Simulation summary

Compound, Case, Functional, Remark, ¹⁷O quadrupole coupling constant (C_Q) [MHz], Quadrupolar asymmetry
a-InGaZnO4 (cooling rate 3 K/ps), "O atom (bonded to 4 In; 3.59 Å from the defect) at an O vacancy holding two H (charge +2; as one H on metal and a hydroxyl; the missing O was bonded to 1 In, 1 Ga and 2 Zn; nearest metals Ga at 1.9 Å, Zn at 2.1 Å, Zn at 2.5 Å, In at 2.6 Å and Ga at 3.5 Å)", DFT-r2SCAN, such values missed their lab check; a learned potential made the glass; includes a lasting rearrangement of the glass, 1.67, 0.18